According to r2SCAN+rVV10, a PtAl (100) (P213)/InNbO4 (11-1) (P2/c) junction has a shortest distance across of 1.77 Å and an interface dipole of -0.613 eV. At the r2SCAN+rVV10 level, a Hf5Te4 (100) (I4/m)/TaRuSb (110) (F-43m) junction shows a shortest distance across of 2.64 Å and an interface dipole of -0.913 eV. At the r2SCAN+rVV10 level, I4/mcm CoSn2(110) on Fm-3m K2Pt(111) shows a shortest distance across of 2.57 Å and an interface dipole of 2.87 eV. At the r2SCAN+rVV10 level, F-43m SiC(110) on R-3m B6P(10-11) shows a shortest distance across of 1.67 Å and an interface dipole of -0.810 eV. At the r2SCAN+rVV10 level, Fm-3m Pt(111) on R-3m RbLaS2(0001) shows a shortest distance across of 3.29 Å and an interface dipole of 3.32 eV. At the r2SCAN+rVV10 level, an Au (110) (Fm-3m)/Pb2ZrTiO6 (100) (I4mm) [perovskite (110)] junction, coincidence cell 2 shows a shortest distance across of 2.14 Å. According to r2SCAN+rVV10, a WC (11-20) (P-6m2)/HfO2 (011) (Pbca) junction has a shortest distance across of 1.99 Å and an interface dipole of 1.32 eV. According to r2SCAN+rVV10, an Al (111) (Fm-3m)/Na2Se (111) (Fm-3m) junction has a shortest distance across of 2.94 Å and an interface dipole of 1.55 eV. According to r2SCAN+rVV10, a NbN (100) (Fm-3m)/TcP3 (100) (Pnma) junction has a shortest distance across of 2.49 Å and an interface dipole of -1.53 eV. According to r2SCAN+rVV10, a Pt (100) (Fm-3m)/CaCN2 (01-12) (R-3m) junction has a shortest distance across of 2.09 Å and an interface dipole of 2.38 eV. According to r2SCAN+rVV10, an Ag (100) (Fm-3m)/Mg3Sb2 (10-11) (P-3m1) junction has a shortest distance across of 2.56 Å and an interface dipole of 1.00 eV. According to r2SCAN+rVV10, a MoC (10-10) (P-6m2)/BaTiO3 (100) (P4mm) junction has a shortest distance across of 2.09 Å and an interface dipole of 0.0424 eV. At the r2SCAN+rVV10 level, Fm-3m Ag(111) on F-43m BeS(110) shows a shortest distance across of 2.62 Å and an interface dipole of 0.0602 eV. At the r2SCAN+rVV10 level, an Ag (100) (Fm-3m)/CdS (10-10) (P63mc) junction shows a shortest distance across of 2.60 Å and an interface dipole of -0.757 eV. According to r2SCAN+rVV10, a CrB (010) (Cmcm)/Sr3Ti2O7 (001) (I4/mmm) junction has a shortest distance across of 2.13 Å and an interface dipole of 2.69 eV. At the r2SCAN+rVV10 level, a CuAu3 (100) (Pm-3m)/ZnTe (100) (F-43m) junction shows a shortest distance across of 2.50 Å and an interface dipole of -0.607 eV.